DFT results

| compound | symmetry | case | functional | remark | result | experiment |
|---|---|---|---|---|---|---|
| monoclinic Ti2ZrMoSe8 | C2/m | biaxially strained by +3% in the (100) plane | r2SCAN+rVV10 | - | a 11.97 Å; length of lattice vector b 7.376 Å; cell length c 6.386 Å; calculated density 5.387 g cm⁻³; avg. NN distance r_NN 2.588 Å; shortest Se–neighbor distance in the first coordination shell 2.560 Å | - |
| rhombohedral Mg4Zn3O7 | R-3m | biaxially strained by -1% in the (0001) plane | r²SCAN | - | a 2.963 Å; cell length c 51.55 Å; calculated density 5.151 g cm⁻³; avg. NN distance r_NN 2.096 Å; shortest Zn–neighbor distance in the first coordination shell 2.123 Å; first-shell Zn bond distance (max.) 2.131 Å | - |
| tetragonal ordered TiNi2Al0.5Ga0.5 | P4/mmm | - | PET-OMat-S (machine-learned potential) | - | bulk modulus B_0 158 GPa | - |
| cubic Pb2FeNbO6 | Fm-3m | - | r2SCAN+SOC | not the ground state | max. atomic spin moment m_s 4.136 μ_B; highest atom-resolved orbital moment m_L in absolute value 0.013 μ_B | PbFe0.5Nb0.5O3 (alloy, rhombohedral perovskite, R3): ordered moment 2.55 μB (polycrystal, for Fe, 4.2 K, neutron diffraction) |
| orthorhombic ordered Cd0.5Hg0.5S | Pna21 | - | MACE-MPA-0 (machine-learned potential) | - | volume 27 A^3/atom | - |
| C12H8Br2AgN4 | P-1 | - | rVV10 | - | volume 12 A^3/atom | - |
| rhombohedral AgCu2Bi4 | R-3m | - | r2SCAN+SOC | doubtful: it relaxed to a cell whose proportions differ from the given one's by over 8% | density of states N(E) averaged over approximately E_F ± 0.2 eV 0.469 states/eV per atom | - |
| orthorhombic Ba2SrHf3O9 | Cmmm | - | PBE0 | - | computed E_g^dir 6.190 eV | - |
| WV4C5 | P3m1 | - | HSE06 | - | computed bandgap 0.0 eV | - |
| monoclinic BaHg2BiSb | P21/m | - | r²SCAN | - | formation energy from the elements -0.5 eV atom⁻¹ | - |
| tetragonal RuRhCo2Al4 | I4/mmm | biaxially strained by +0.75% in the (001) plane | optB88-vdW | - | density of states N(E) averaged over approximately E_F ± 0.2 eV 0.291 states/eV per atom | - |
| Nb2MoAl | P4/mmm | - | MS1 | - | density of states N(E) averaged over approximately E_F ± 0.4 eV 0.692 states/eV per atom; ΔE relative to the Fm-3m configuration -69.55 meV atom⁻¹ | - |